With transition-state theory on rev-vdW-DF2//r2SCAN+rVV10 (no better than guessing on published processes), we obtain for the initial uptake of AlCl3 after the inhibitor (dimethylamino)trimethylsilane (100 Pa; a full layer wherever it stays) on clean Ru(0001) surface versus an a-SiO₂ surface with 4.1 OH groups per nm² (partial pressure of the precursor: 10 Pa) (remark: this method missed its lab check on sticking probabilities; first steps on ideal surfaces, not a film's selectivity; one patch of a glass that a learned potential made; the limits are for a further step that takes 1 s or no time; the reference surface relaxed to a lower form; the slab has a lower form; this approach missed its lab check on selectivity; uptake on Ru(0001) is rough; uptake on SiO2 may be too high) a minimum log10 ratio of the uptake rate on Ru(0001) to that on SiO₂ at 150 °C of 2.1 and an upper limit of log10 of the uptake rate on Ru(0001) over that on SiO₂ at 150 °C of 11.1.